1. amorphous oxide with a metal composition of In:Ga:Zn = 4:2:3, O atom (bonded to 2 In, 1 Ga and 1 Zn; 3.03 Å from the defect) at interstitial H (charge -1; as H on metal; nearest metals In at 1.8 Å, Ga at 2.3 Å, Ga at 2.7 Å, Zn at 2.8 Å and Zn at 3.0 Å): r²SCAN (remark: not checked against measurements; a learned potential made the glass; usually not the lowest form at this charge; without the cell's charged background, about 0.2 eV higher per unit of positive charge; with the core hole its sign may differ) initial-state O 1s core-level shift (CLS) from the mean O binding energy in the defect-free film 0.05 eV, O 1s binding energy shift in the initial-state approximation, relative to the same atom without the defect 0.06 eV
2. hydroxylated α-cristobalite SiO2(101) (single silanols, 4.9 OH/nm²), In atom (in C5H14InO; bonded to 2 C and O, and to O of the surface) of reacted InMe2(OiPr) (turned into C5H14InO (with H from the slab, on O)), 0.61 nm⁻² coverage: r2SCAN+rVV10 (remark: other products may be lower) shortest In–C bond length 2.14 Å, longest In–C bond 2.15 Å, d(In–O) 2.35 Å, length of the In-O bond to the substrate 2.06 Å, height h above the top non-H atom of the adsorbate-free slab 1.7 Å
3. reduced-density amorphous InGaZnO4 (ρ = 4.75 g cm⁻³), In atom (with a share of the trapped electrons; neighbours O at 2.11, 2.16, 2.37 and 2.44 Å; nearest metal Zn at 2.63 Å; 4.04 Å from the defect) at an O vacancy holding one H (charge -1; as H on metal; the missing O was bonded to 1 In and 3 Zn; nearest metals Zn at 1.7 Å, In at 2.0 Å, Zn at 2.3 Å, Zn at 3.1 Å and Zn at 3.2 Å): r²SCAN (remark: such values missed their lab check, which had only other elements; a learned potential made the glass; it may ionize in a larger cell; metals trap two of the electrons, and in HSE06 such forms are almost never as stable as charge +1) ¹¹⁵In NMR quadrupolar coupling parameter C_Q -339 MHz, quadrupole asymmetry parameter η 0.51
4. lone Mo adatom on stepped Ir(111) at the B step (triangular microfacet): transition-state theory on PBEsol with r2SCAN+rVV10's prefactor (remark: the same calculation in r2SCAN+rVV10 missed its lab check on barriers) hop frequency per pathway along the bottom of the step at 25 °C 0.0065 s⁻¹, hop frequency per pathway along the bottom of the step at 100 °C 5.1 s⁻¹, hop frequency per pathway along the bottom of the step at 250 °C 10000 s⁻¹, hop frequency per pathway along the bottom of the step at 400 °C 680000 s⁻¹
5. wurtzite AlN with Ca on 25% of the cation sites and Ge on 25% of the cation sites, stress-free, one quasi-random Al24Ca12Ge12N48 cell, single domain: HSE (remark: not checked against measurements) elastic modulus C11 260 GPa, elastic modulus C12 120 GPa, elastic modulus C13 102 GPa, elastic modulus C33 254 GPa, elastic modulus C44 81 GPa
6. gas-phase reaction [PbH2]2 → 2 PbH2: r2SCAN-D4//PBE0-D3(BJ) (remark: not checked against measurements) ΔH_diss at 298 K 151.1 kJ mol⁻¹
7. reaction Mo((CH3)3CN)2Cl2* → Mo(CH3C(CH2)(CH3)N)((CH3)3CN)Cl2* + H* on Mo(110) precovered with 6.8 N per nm², lateral cell area: 1.75 nm²: harmonic transition-state theory on rev-vdW-DF2 (remark: this method missed its lab check on clean surfaces' barriers; the surface itself rearranges; the layer rearranges into a higher form than its reference, and a lower one may exist; it may split as it lands) log10 k_fwd (s⁻¹) at 200 °C 3.1, log10 k_fwd (s⁻¹) at 300 °C 4.7, log10 k_fwd (s⁻¹) at 400 °C 5.9
8. beta-Ga2O3, O-site vacancy, O sublattice position coordinated by 3 Ga atoms, mean separation 1.91 Å, total spin magnetization 1 μB (charge state +1), 0 μB (charge state 0), metastable state of the 0 defect: HISS (remark: one charge is never the lowest (negative U); the host also self-traps holes; such barriers missed their lab check, and real ones can be far lower) classical barrier for hole capture at charge state 0 (configuration-coordinate diagram) 0.78 eV, hole capture barrier from Marcus theory (initial charge state 0) 0.79 eV